Computed values

According to DFT-PBEsol, Sn₂Si₃Ge₅ (space group C2) has a calculated smallest direct gap of 0.635 eV.
At the DFT (LDA) level, In5GaP6 (space group Pm) shows a calculated smallest direct gap of 0.616 eV.
At the HSEsol level, Zn₄SeTe₃ (space group P3m1) shows a calculated smallest direct gap of 1.398 eV.
According to GLLB-SC, cinnabar-type mercury telluride has a calculated smallest direct gap of 1.176 eV. Experimentally, HgTe (F-43m) has a band gap of 0.0 eV (300 K).
At the DFT-HSE06 level, SnSi₇ (space group Pmm2) (lattice fixed to that of GeSi₇) shows a calculated smallest direct gap of 0.818 eV.
According to HSE06@PBE, Ge₂SiN₄ (space group P2₁/m) (+1% biaxial strain parallel to (001)) has a calculated smallest direct gap of 4.589 eV.
According to DFT-PBEsol, PbTi₂SnO₆ (space group P4/mmm) (at 4.5 GPa) has a calculated smallest direct gap of 1.178 eV.
According to PBE0@PBE, Li₂BiNbO₆ (space group R3) (-0.5% biaxial strain parallel to (0001)) has a calculated smallest direct gap of 3.993 eV.
At the DFT-r2SCAN level, Al₂AsSb (space group P-4m2) shows a calculated smallest direct gap of 1.052 eV.
According to DFT-PBE, Zr3SiO8 (space group P4/mmm) has a calculated smallest direct gap of 0.715 eV.
According to DFT-PBEsol, Al₃P₂As (space group P3m1) (under uniaxial strain of -3.6% in the [0001] direction) has a calculated smallest direct gap of 1.978 eV.
According to HSE06@PBE, CuPt-ordered Ga₂PAs (space group R3m) (+0.75% biaxial strain parallel to (0001)) has a calculated smallest direct gap of 1.387 eV. When GaP0.5As0.5 (alloy, F-43m) is measured, the smallest direct gap is 2.04 eV (polycrystal, 1e+17 carriers per cm³, 300 K, electroreflectance).
At the r2SCAN+D3(BJ) level, rhombohedral indium monoselenide shows a calculated smallest direct gap of 0.692 eV. Experiment gives it a smallest direct gap of 1.35 eV (rhombohedral).
According to GW (G₀W₀@PBE), TiPtGe (space group F-43m) (lattice fixed to that of HfPtGe) has a calculated smallest direct gap of 1.592 eV.
At the DFT-PBEsol level, Cd2SeTe (space group P3m1) shows a calculated smallest direct gap of 0.151 eV.
According to B3LYP, In₃AlGa₂P₆ (space group P31m) has a calculated smallest direct gap of 2.166 eV.
At the PBE0@PBE level, Pb₂SbBr (space group P3m1) (+1.5% biaxial strain parallel to (0001)) shows a calculated smallest direct gap of 1.315 eV.
At the GW (G₀W₀@PBE) level, Mg2STe (space group P3m1) (-1.2% biaxial strain in the (11-20) plane) shows a calculated smallest direct gap of 2.689 eV.
According to r2SCAN+rVV10, HfPtSe₂Te₂ (space group P3m1) (remark: doubtful: the gap is so narrow that the bands may be crossed or inverted) has a calculated smallest direct gap of 0.926 eV.
According to GW (G₀W₀@PBE), zinc-blende InP (space group F-43m) has a calculated smallest direct gap of 1.281 eV. As measured, InP (F-43m) has a band gap of 1.34 eV (cubic, 293 K).
At the B3LYP level, SnSiC₂ (space group P6₃mc) shows a calculated smallest direct gap of 3.497 eV.
At the DFT-HSE06 level, lead chloride (space group Fm-3m) (under uniaxial strain of +1.5% in the [110] direction) shows a calculated smallest direct gap of 5.184 eV. As measured, unstrained PbCl2 (orthorhombic, Pnma) has a band gap of 4.86 eV (5 K, from n=1 and n=2 excitons, assumed hydrogenic, exciton series).
At the WC level, CuBiF₄ (space group R-3m) (at 2.5 GPa) shows a calculated smallest direct gap of 0.915 eV.
At the HSE06@PBE level, InAl5As6 (space group Cm) (on the lattice of InAl5P6) shows a calculated smallest direct gap of 2.240 eV.